Calculated properties

the Te impurity in Pt at T = 750 K was studied in r²SCAN, where its minimum segregation energy equals -1.25 eV and its volume increase per atom of solute in solid solution equals 6.07 Å3.